Calculated properties

Cs₃AuHF (space group P2₁/m) by r2SCAN+rVV10 shifted to the HSE06 gap => onset of direct absorption at 1 per μm 3.11 eV, calculated onset above band gap 0.02 eV, onset of direct absorption at 10 per μm 3.39 eV, direct absorption at 589 nm 0.00 per μm, efficiency of an ideal solar cell 0.5 μm thick by direct absorption 3.3 %
Cs₂CeHoSe₄ (space group P-3m1) by r2SCAN+rVV10 shifted to the HSE06 gap (remark: 4f levels left out) => onset of direct absorption at 1 per μm 2.98 eV, calculated onset above band gap 0.30 eV, onset of direct absorption at 10 per μm 5.04 eV, direct absorption at 589 nm 0.00 per μm, efficiency of an ideal solar cell 0.5 μm thick by direct absorption 3.2 %
MoAs₂O₇ (space group P2₁/c) by r2SCAN+U+rVV10 shifted to the HSE06 gap => onset of direct absorption at 1 per μm 4.06 eV, calculated onset above band gap 0.29 eV, onset of direct absorption at 10 per μm 4.44 eV, direct absorption at 589 nm 0.00 per μm, efficiency of an ideal solar cell 0.5 μm thick by direct absorption 0.0 %
Ca₂TiO₄ (space group Pnma) by r2SCAN shifted to the HSE06 gap => onset of direct absorption at 1 per μm 6.20 eV, calculated onset above band gap 0.37 eV, onset of direct absorption at 10 per μm 6.38 eV, direct absorption at 589 nm 0.00 per μm, efficiency of an ideal solar cell 0.5 μm thick by direct absorption 0.0 %